DFT results

With transition-state theory on r²SCAN+rVV10, we obtain for the reaction SiH3(NSi2H6) → SiH2(NSi2H6)* + H* at a full inhibitor layer of butanethiol (bound by BuSH → C4H9S* + ½ H2; 6.1 per nm²), less one molecule per cell, on bare Cu(111) (1.48 nm² cell, gas at 10 Pa) (remark: not checked against measurements; assumes that the H is carried off; from a constrained structure, not a true saddle; the top may be a constrained point on the way into the layer; with estimated vibrations) a log₁₀ of the net reaction rate per surface site (s⁻¹) at 150 °C, side reactions ignored of -0.6, a log₁₀ of the net reaction rate per surface site (s⁻¹) at 250 °C, side reactions ignored of -0.7 and a log₁₀ of the net reaction rate per surface site (s⁻¹) at 350 °C, side reactions ignored of -0.9.
Calculations on the reaction O-H* + HfCl4 → O-HfCl3* + HCl at a full inhibitor layer of dichlorodimethylsilane (bound by SiMe2Cl2 + H* → SiC2H6Cl* + HCl; 3.3 per nm²), less one molecule per cell, on OH-terminated amorphous HfO2 (6.7 OH nm⁻²) (cell footprint 1.19 nm², gas pressure set to 10 Pa) with transition-state theory on r²SCAN+rVV10 (remark: not checked against measurements; one patch of a glass that a learned potential made; with estimated vibrations) yield a log₁₀ of the net reaction rate per surface site (s⁻¹) at 150 °C, side reactions ignored of -0.9, a log₁₀ of the net reaction rate per surface site (s⁻¹) at 250 °C, side reactions ignored of -0.4 and a log₁₀ of the net reaction rate per surface site (s⁻¹) at 350 °C, side reactions ignored of -0.4.
With transition-state theory on optB88-vdW//r²SCAN+rVV10, we obtain for the reaction [C4H7O2]* + Mo(CO)6 → [C4H7O2]Mo(CO)5* + CO at a full inhibitor layer of butanoic acid (bound by nPrCOOH → C4H7O2* + ½ H2; 5.6 per nm²) on bare TiN(100) (1.78 nm² cell, gas at 10 Pa) (remark: not checked against measurements; from a constrained structure, not a true saddle; the final products' energy is unknown; with estimated vibrations) a log₁₀ of the net reaction rate per surface site (s⁻¹) at 150 °C, side reactions ignored of -70.0, a log₁₀ of the net reaction rate per surface site (s⁻¹) at 250 °C, side reactions ignored of -57.0 and a log₁₀ of the net reaction rate per surface site (s⁻¹) at 350 °C, side reactions ignored of -48.2.
Calculations on the reaction MoH(C5H5)2* + H2 → MoH2(C5H5)2* + H* (with that H on an atom that held the fragment, and then MoC10H12 leaves to the gas) on amorphous SiO2 (4.1 OH per nm²) after chemisorption of molybdenocene dihydride (MoCp2H2) as O-MoH(C5H5)2* at O-H* sites with release of H2 (cell footprint 1.45 nm², gas pressure set to 10 Pa) with transition-state theory on optB88-vdW//r²SCAN+rVV10 (remark: not checked against measurements; an approximate top, which may be no true saddle; an upper limit; one patch of a glass that a learned potential made; the precursor's own reaction is doubtful; the slab has a lower form) yield a log₁₀ of the net reaction rate per surface site (s⁻¹) at 150 °C, side reactions ignored of -9.9, a log₁₀ of the net reaction rate per surface site (s⁻¹) at 250 °C, side reactions ignored of -7.4, a log₁₀ of the net reaction rate per surface site (s⁻¹) at 350 °C, side reactions ignored of -5.6 and a log₁₀ of the net reaction rate per surface site (s⁻¹) at 450 °C, side reactions ignored of -4.3.
With transition-state theory on rev-vdW-DF2//r²SCAN+rVV10, we obtain for the reaction Ru(tmm)(CO)3 → C7H5O3Ru* + H* (by C-H scission; Ru(tmm)(CO)3 = tricarbonyl(trimethylenemethane)ruthenium) at a full inhibitor layer of FC6H4NH2 (bound by FC6H4NH2 → C6H5NF* + ½ H2; 2.5 per nm²) on bare Ru(0001) (1.57 nm² cell, gas at 10 Pa) (remark: not checked against measurements; assumes that the H is carried off; from a constrained structure, not a true saddle; the top may be a constrained point on the way into the layer; with estimated vibrations) a log₁₀ of the net reaction rate per surface site (s⁻¹) at 150 °C, side reactions ignored of -13.4, a log₁₀ of the net reaction rate per surface site (s⁻¹) at 250 °C, side reactions ignored of -11.1 and a log₁₀ of the net reaction rate per surface site (s⁻¹) at 350 °C, side reactions ignored of -9.5.
With transition-state theory on r²SCAN+rVV10, we obtain for the reaction C4H7O* → C3H7* + CO* at a full inhibitor layer of butanoic acid (bound by nPrCOOH → C4H7O* + O* + ½ H2; 4.0 per nm²) on W(110) (clean surface) (1.48 nm² surface unit cell) (remark: this method missed its lab check on layers' densities and losses; faster ways of decomposing weren't searched; the product can fall back, so it assumes a further step that takes 1 s; the products may lie far above their lowest places; with estimated vibrations) a log₁₀ of the net reaction rate per surface site (s⁻¹) at 150 °C, side reactions ignored of -19.9.